First-principles data

compound & case & method & remark & In 3d binding energy relative to the average for indium in the defect-free film [eV] \\
\hline
amorphous-phase InGaZnO4 & In atom (with a share of the trapped electrons; neighbours O at 2.16, 2.21, 2.32 and 2.33 Å; nearest metal Zn at 2.73 Å; 1.9 Å from the defect) at an O vacancy (charge 0; the missing O was bonded to 2 In, 1 Ga and 1 Zn; nearest metals In at 1.9 Å, Zn at 2.0 Å, Ga at 2.0 Å, In at 2.1 Å and Zn at 3.3 Å) & LAK ΔSCF on r²SCAN geometries & not checked against measurements; a learned potential made the glass & 0.00 \\